| Crystal | System | Method | Remark | Distance from adsorbate F to the bonded surface Ge atom [Å] | Height along the surface normal, measured from the adsorbate-free slab's topmost heavy atom [Å] |
|---|---|---|---|---|---|
| bare Ge(100), with buckled dimers (p(2×2)) | F atom (bonded to Ge of the surface; one of 2 alike) of reacted F2 (split into 2 × F (on Ge)), coverage 0.78 per nm² | r2SCAN+rVV10 | other products may be lower | 1.76 | 1.2 |